Simulation summary

rev-vdW-DF2 gives the reaction Cu(P(CH3)3)(acac)* → Cu(CH3C(O)CHC(CH2)O)(P(CH3)3)* + H* on Al-terminated θ-CuAl2(001) precovered with 15.9 Al per nm² (1.83 nm² cell, acac: acetylacetonate) (remark: the surface itself rearranges) a transition-state C–H bond length for the bond being broken of 1.61 Å, a magnitude of the imaginary frequency at the transition state in the rigid-slab approximation of 882 cm^-1, a net charge on the adsorbate at the saddle point (Bader partitioning) of -2.38 e and a ZPE correction to the forward barrier of -0.15 eV. rev-vdW-DF2 gives Rh(acac)3* → Rh(CH3C(O)CHC(CH2)O)(acac)2* + H* on Rh(100) (acac: acetylacetonate) a transition-state C–H bond length for the bond being broken of 1.50 Å, a magnitude of the imaginary frequency at the transition state in the rigid-slab approximation of 851 cm^-1, a net charge on the adsorbate at the saddle point (Bader partitioning) of -0.54 e and a ZPE correction to the forward barrier of -0.14 eV.